With HSE06 on r2SCAN geometries, we obtain for an O atom (bonded to 1 In, 2 Ga and 1 Zn; 3.10 Å from the defect) at an O vacancy holding one H (charge +1; as H on metal; the missing O was bonded to 1 In, 2 Ga and 1 Zn; nearest metals Ga at 1.8 Å, In at 2.0 Å, Ga at 2.5 Å, Zn at 2.6 Å and Ga at 3.7 Å) in a-In–Ga–Zn–O with cation ratio In:Ga:Zn = 1:2:1 (remark: such values missed their lab check; a learned potential made the glass) a ¹⁷O QCC (C_Q) of 2.03 MHz.
With r2SCAN ΔSCF on r2SCAN+rVV10 geometries, we obtain for a C atom (in C4H12N2Ti; bonded to 3 H and N; one of 4 alike) of the adsorbed product of the step O-H* + O-Ti(NMe2)3* → (O)2Ti(NMe2)2* + HNMe2 (earlier: Ti(NMe2)4 binds at O-H and loses NMe2 as HNMe2) on hydroxylated anatase TiO2(001), with 4.7 terminal OH per nm² (coverage 0.78 per nm²) (remark: not checked against measurements; the real surface's full reconstruction is left out; the product may have lower forms) a C 1s core-level shift (CLS) referenced to C bonded to 3 H and N in a free Ti(NMe2)4 molecule of 0.09 eV, an initial-state part of the C 1s shift (relative to C bonded to 3 H and N in gaseous Ti(NMe2)4) of 1.09 eV and a final-state (screening) part of the C 1s shift (relative to C bonded to 3 H and N in gaseous Ti(NMe2)4) of -1.00 eV.
With r2SCAN, we obtain for an O atom (bonded to 1 In, 1 Ga and 2 Zn at 1.91 to 2.26 Å) in low-density amorphous structure of InGaZnO4 at 4.75 grams per cubic centimetre (defect-free quenched configuration #1) (remark: such values missed their lab check; a learned potential made the glass) a ¹⁷O QCC (C_Q) of -3.10 MHz and a η_Q of 0.24.
With r2SCAN ΔSCF, we obtain for interstitial Cd in diamond cubic Si (space group Fd-3m) (charge +2, atom: Si with 4 Si at 2.33 to 2.47 Å and 1 Cd at 2.54 Å, 2.5 Å from the defect) (remark: such values missed their lab check; one k-point can split like atoms by about 0.3 eV; the frozen core may make Si's shifts 10 to 20% too large) a Si 2p core-level shift (CLS) referenced to the ideal bulk crystal of 1.01 eV, a Si 2p BE shift due to initial-state effects, relative to the perfect lattice of 1.13 eV and a ΔE_B(Si 2p) due to final-state effects (vs. the pristine host) of -0.12 eV.
With rev-vdW-DF2, we obtain for the reaction SiI2CH2CHCH2* → SiICH2CHCH2* + I* on Si-terminated MnP-type RhSi(011) (axes b < a < c) (remark: not checked against measurements) a reaction energy for separately adsorbed reactants and products of -0.40 eV.
With PBEsol, we obtain for Ba-doped rutile TiO2 with 2 Ba replacing Ti and 2 O vacancies per 8 formula units (lowest arrangement found, stress-free, space group Ima2, the ideal rutile cell's axes a ≤ b, single domain at 0 K and fixed strain) (remark: the same calculation in r2SCAN+rVV10 missed its lab check; the rutile cell is probably only metastable; the rutile cell is partly reconstructed; functionals give different space groups; undoped rutile TiO2 comes out much too soft) a mean static relative permittivity of 17.9, an ε_a(0) of 16.5, a static ε_r along b of 16.5 and a static permittivity ε_c of 20.9.
Calculations on Al on Hf's site next to interstitial H in monoclinic HfO2 (space group P21/c) (charge -2, C1 symmetry, atom: the defect's Al, with 6 O as neighbours) with r2SCAN yield an on-site IFC along the stiffest principal axis (rest of the lattice fixed) of 20.5 eV/Å², an on-site force constant along the intermediate principal axis (all other atoms fixed) of 11.1 eV/Å² and a minimum principal value of the onsite force-constant tensor Φ_ii (all other atoms clamped) of 9.12 eV/Å².
Calculations on MoF5 adsorbate on the silicon-terminated (112) face of tetragonal-phase MoSi2 with RPBE//rev-vdW-DF2 (remark: the same calculation in rev-vdW-DF2 missed its lab check) yield a surface binding energy of the adsorbate, E_b (negative if bound) of -1.73 eV and an energy of formation from Mo(s), HF(g) and H2(g) of -2.40 eV.
Calculations on the etch step *IrO + *O → IrO2(g) (the Ir is an adatom, and takes O from the terrace) on Ir(111) with 3.9 O per nm² on its terrace (1.02 nm² cell) with r2SCAN+rVV10 (remark: not checked against measurements; a higher saddle may lie on the way; the open-shell product is less sure) yield an overall energy barrier, desorption included (largest energy rise from any state to any later state) of 4.11 eV.
Calculations on gaseous MeCHO (name: acetaldehyde) with ωB97X-D3(BJ) yield a zero point energy (ZPE) of 1.522 eV, a lowest harmonic frequency of 162 cm^-1 and a max. harmonic vib. freq. of 3178 cm^-1.
Calculations on the reaction Si-N + NH3 → Si-NH2 + H-N of one molecule with one Si-N bond in a-SiCN:H with 39 at.% H (modeled as Si36N22C28H54) (at one 1.72 Å bond taken as typical, where the attacked silicon bonds to 3 N and 1 C and the departing nitrogen to 1 H and 2 Si, making angles of 118° and 128° with the bond) with PBE0-D3(BJ) on r2SCAN+rVV10 geometries (remark: the glass is a bond-switching model; the highest of 2 saddles) yield a computed Γ-point band gap of the cell at the transition state of 4.89 eV.
With HSE06, we obtain for a Si atom occupying an O lattice site (Si_O) in sapphire (aluminium oxide) a zero-phonon line energy E_ZPL for capture of a hole by the defect with charge +3 of 4.35 eV, a relaxation energy for hole capture in charge state +3 of 1.44 eV, an average phonon energy for hole capture in charge state +3 of 83 meV, a lower bound on the HR factor for hole capture at charge +3 of 17.3, a classical hole capture barrier from the configuration coordinate diagram (initial charge +3) of 1.47 eV and a peak photon energy emitted if hole capture by the +3 charge state is radiative of 2.91 eV.
With PBEsol, we obtain for Lu2Ni12P7 (space group P-6) (r2SCAN-relaxed structure) a ballistic conductance per unit area across the (0001) plane of 0.413 ×10¹⁵ S/m², a ballistic conductance per unit area across the (10-10) plane of 0.162 ×10¹⁵ S/m², a ballistic conductance per unit area across the (11-20) plane of 0.163 ×10¹⁵ S/m² and a ballistic conductance per unit area across the (10-11) plane of 0.381 ×10¹⁵ S/m².
With PBEsol on r2SCAN geometries, we obtain for F on N's site (in the electrode's outer plane; nearest its centre are F at 0.0 Å, Ti at 2.2 Å and Ti at 2.3 Å) in a stack of monoclinic HfO2(010) between TiN(001) electrodes with 3.7 more O per nm² (remark: atoms' shifts narrowly missed their lab check; one small model of the interface) a change in N 1s binding energy on introducing the defect (initial-state model, single atom, higher in value of 2 kinds of site 3.0 Å from the defect centre) of 0.05 eV, an initial-state N 1s BE with the defect minus that without it, for one atom 3.1 Å from the defect center of -0.02 eV and an initial-state O 1s BE with the defect minus that without it, for one atom 3.1 Å from the defect center of 0.05 eV.
With ωB97M-V//ωB97X-D3(BJ), we obtain for the reaction TaHCl2⁺(g) → TaCl2⁺(g) + H(g) (remark: not checked against measurements) a ΔE_diss(0 K) of 3.04 eV.
Calculations on tetragonal (P42/nmc) HfO2 with Sn on 37.5% of the cation sites (stress-free, one quasi-random Hf20Sn12O64 cell) with LDA (remark: not checked against measurements; the tetragonal cell is distorted, and is tetragonal only on average) yield a shortest pseudocubic lattice parameter of 5.003 angstrom, a b_pc (a_pc ≤ b_pc ≤ c_pc) of 5.046 angstrom and a longest pseudocubic lattice parameter of 5.219 angstrom.